Computed values

[HSE] Pb3HgSeTe3 (Amm2, no. 38): a-axis length = 4.554 angstrom, b = 12.21 angstrom, c lattice constant = 9.713 angstrom, calculated density = 7.897 g/cc, mean distance to the closest neighbouring atom = 2.902 angstrom
[r²SCAN] Sc2S3 (R-3): calculated density = 2.842 g/cc, mean distance to the closest neighbouring atom = 2.549 angstrom, a-axis length = 6.424 angstrom, c lattice constant = 18.25 angstrom, mean S-site bond distance (CN = 4) = 2.587 angstrom [observed: Sc2S3 (orthorhombic, Fddd): density 2.91 g/cm³ (298 K)]
[GGA-PBEsol] MgSiPSb (Cc, no. 9): compression modulus = 59 GPa
[PET-OMAD-S+D3(BJ) (machine-learned potential)] PbBrI (R-3m) (remark: without LO-TO splitting): highest phonon wavenumber at q = 0 (without LO–TO splitting) = 135 1/cm
[r²SCAN] RbKBaSrCl6 (R3, no. 146) (remark: without LO-TO splitting): highest phonon wavenumber at q = 0 (without LO–TO splitting) = 222 1/cm
[r²SCAN] Pb4SeTe3 (Cmmm, no. 65): volume = 34 Å³ per atom
[r2SCAN+SOC] ZnSnBi2 (I-42d, no. 122): electronic density of states near the Fermi level (within about 0.2 eV) = 0.114 states/eV per atom
[r2SCAN+rVV10] Ag2AlGaS4 (I-4): ΔHf = -0.8 eV/atom
[TM] LaLuCo2Si2 (Imma, no. 74): calculated energy gap = 0.0 eV
[LDA] Rb3AgBr2 (I4/mmm): calculated energy gap = 1.8 eV
[r²SCAN] TaV3Ga2C2 (P3m1): a-axis length = 2.977 angstrom, c lattice constant = 12.96 angstrom, calculated density = 8.301 g/cc, mean distance to the closest neighbouring atom = 2.206 angstrom
[r²SCAN] Cu3Ni (Fm-3m, no. 225): electronic density of states near the Fermi level (within about 0.2 eV) = 0.389 states/eV per atom, mean magnitude of the group velocity on the Fermi surface = 6.144 10⁵ m/s
[r²SCAN] FeIrCu2 (P4mm) (remark: not the ground state): calculated density = 12.47 g/cc, mean distance to the closest neighbouring atom = 2.540 angstrom, a-axis length = 2.675 angstrom, c lattice constant = 6.979 angstrom, mean Ir-site bond distance (CN = 12) = 2.636 angstrom
[HISS] SrPtZn2 (R-3m): volume = 22 Å³ per atom
[r²SCAN] AgCuSc2Se4 (I-42m), +1.5% uniaxial strain along [001]: E_strained − E_unstrained = 0.402 meV per atom, uniaxial stress σ (positive in tension) = 0.340 GPa
[r²SCAN] SnGeO4 (Pmmm, no. 47): ΔHf = -1.8 eV/atom